Computed values

1. tetragonal Pd2CuZn (P4/mmm, #123): r2SCAN meta-GGA ε′(633 nm) -8.7, ε_2 at 633 nm 18
2. CaGa7 (C2/m): r2SCAN meta-GGA ε′(633 nm) -18, ε_2 at 633 nm 45
3. monoclinic Sr3Pt2Bi4 (C2/m, #12): r²SCAN+rVV10 ε′(633 nm) 0.64, ε_2 at 633 nm 13
4. hexagonal Mg3In (P6_3/mmc, #194): r2SCAN meta-GGA ε′(633 nm) -30, ε_2 at 633 nm 22
5. cubic TbCu4Au (F-43m, #216): r2SCAN meta-GGA ε′(633 nm) 5.7, ε_2 at 633 nm 12
6. rhombohedral Ti2WRh9 (R3m, #160): r2SCAN meta-GGA ε′(633 nm) 15, ε_2 at 633 nm 40
7. tetragonal ZrNi4Zn8 (I4/mmm, #139): r2SCAN meta-GGA ε′(633 nm) -3.5, ε_2 at 633 nm 19
8. tetragonal La2RuPN (P4/nmm, #129): r2SCAN meta-GGA ε′(633 nm) 6.9, ε_2 at 633 nm 8.2